Tungsten-site zirconium in tungsten germanide WGe2 (#139) (sublattice concentration 1/9) was studied in DFT-PBEsol, where its average DOS within approximately ±0.4 eV of the Fermi level equals 0.299 states/eV per atom.